YbCrO3 in Pnma, neutral Li interstitial, 40-atom cell
functional: PBEsol+SOC
remark: 4f levels left out; 4f moments left out
net spin magnetisation per cell: 23.01 μ_B
largest local spin magnetic moment μ_spin: 2.656 μ_B
largest orbital moment magnitude on any atom: 0.025 μ_B

chalcopyrite CdSnAs2 in I-42d, In substituting for Sn, 1 in 8
functional: r²SCAN
remark: doubtful
net spin magnetisation per cell: 0.244 μ_B
largest local spin magnetic moment μ_spin: 0.023 μ_B

MgCdZn2Te4 in Pm, As substituting for Te (next to 1 Cd, 2 Mg and 1 Zn), 12.5% As
functional: r²SCAN
remark: doubtful
net spin magnetisation per cell: 0.182 μ_B
largest local spin magnetic moment μ_spin: 0.041 μ_B

cubic Cs2NaAsBr6 in No. 225, neutral point defect V_{Br}, 30 atoms/cell
functional: r²SCAN+rVV10
net spin magnetisation per cell: 1 μ_B
largest local spin magnetic moment μ_spin: 0.507 μ_B

IrCoGe2 in Fm-3m, In substituting for Ge, 1 in 16
functional: BEEF-vdW
net spin magnetisation per cell: 12.27 μ_B
largest local spin magnetic moment μ_spin: 1.238 μ_B

monoclinic Ga3Al5P5As3 in No. 8, neutral point defect V_{P} (site 1 of 5), 32 atoms/cell
functional: GGA-PBEsol
remark: doubtful
net spin magnetisation per cell: 0.087 μ_B
largest local spin magnetic moment μ_spin: 0.013 μ_B

rhombohedral FrIBrCl in No. 160, neutral point defect F_{i}, 32 atoms/cell
functional: r²SCAN+D4
net spin magnetisation per cell: 1 μ_B
largest local spin magnetic moment μ_spin: 0.306 μ_B

triclinic Hf3ZrS3Se5 in No. 1, point defect Br_{Se} (site 1 of 5), 1/10 substitution
functional: GGA-PBEsol
remark: doubtful
net spin magnetisation per cell: 0.000 μ_B
largest local spin magnetic moment μ_spin: 0.000 μ_B